First-principles data

interstitial H near the SiO2/Si(110) interface (4.4 Å into the amorphous SiO2 from interface 1, bonded to 1 O at charge +1, bonded to 1 Si at charge -1) was studied in DFT (r2SCAN) (remark: one site in one model; one charge is only metastable; its rebonding leaves an atom further out short of a bond; the same calculation in HSE06 missed its lab check), where its trap energy ET − EV for the 0/-1 transition, referenced to the Si valence band equals -0.73 eV.